[r2SCAN-D4/SMD//B3LYP-D4] SiF3–OSi(OSiH3)3 + H2O (aqueous Si–O cleavage assisted by H3PO4, SiO2 cluster model), plus 3 explicit H2O, etchant conc. 1 M, proceeding associatively (remark: this method missed its lab check; no saddle was found, so a constrained structure stands in for it): Gibbs free energy of the first transition state (Si-O bond formation) relative to the separated reactants at 25 °C = 27.6 kJ/mol
[DFT (r2SCAN)] wurtzite aluminum nitride (P6_3mc, no. 186), complex of a Sc dopant on an Al site and a Sc dopant on an Al site, minimum-energy configuration at every charge state (remark: its two charges lie on unlike sites or axes; not checked against measurements): (0/−1) defect level above the top of the valence band = 4.61 eV, ∂(ε(0/-1) − E_VBM)/∂P = 16 meV/GPa, pressure dependence of the (0/-1) level depth below E_C, d(E_C − E_T)/dP = 26 meV/GPa
[rev-vdW-DF2] clean GaN(10-10) surface, ordered monolayer of the thiol C10H5F17S (R-SH → RS* + H*, R = 1H,1H,2H,2H-perfluorodecyl, H* on a surface anion) (remark: this kind of calculation missed its lab check): energetically most favorable coverage on a per-molecule basis (out of 2.03, 2.43 and 3.04) = 2.03 molecules/nm²
[DFT (r2SCAN)] Ga transport along the (11-21)/[1-100] symmetric tilt grain boundary in hexagonal close-packed Ru (remark: this method missed its lab check): E_m of the substitutional Ga–Ru vacancy pair along [1-100] = 1.46 eV, E_m of the substitutional Ga–Ru vacancy pair along [11-2-6] = 1.48 eV
[hybrid DFT (HSE06)] quartz (silica) (P3_221, no. 154), complex of a S dopant on an O site and a Zr dopant on a Si site, net magnetization 0 μB (q = +2), 1 μB (q = +1), metastable geometry for q = +2 (remark: it has rearranged away from the named sites; a lower electronic state was found; one vibration describes it poorly; such barriers missed their lab check, and real ones can be far lower): activation barrier for capture of an electron at charge +2, Marcus model = 1.41 eV, E_b,p (classical, CC diagram, q = +1 before capture) = 0.44 eV, ΔE_b for h⁺ capture (Marcus), initial charge state +1 = 0.32 eV
[rev-vdW-DF2] the reaction ZnI2* → ZnI* + I* on Mo(110) (remark: this method missed its lab check; a bond is so stretched that an adsorbate may be little more than its pieces): forward activation barrier from the adsorbed reactant = 0.03 eV
[DLPNO-CCSD(T)/CBS//B3LYP-D4 plus ωB97M-V/SMD solvation with no outer waters] [Y(H2O)8]³⁺(aq) + Br⁻(aq) ⇌ [YBr(H2O)7]²⁺(aq) + H2O (remark: the same calculation in ωB97M-V/SMD missed its lab check; the method's mean absolute error on like measurements is 9.5 log units): binding constant expressed as log10 K at 25 °C = 3.4
[binary-encounter-Bethe (BEB) theory on G0W0 levels//ωB97X-D3(BJ)] gaseous Si(nBu)F3, name: butyltrifluorosilane (remark: not checked against measurements): total cross section for ionization by electron impact at 100 eV = 16.4 Å², total cross section for ionization by electron impact at 200 eV = 13.7 Å², total cross section for ionization by electron impact at 500 eV = 8.43 Å², total cross section for ionization by electron impact at 1000 eV = 5.21 Å²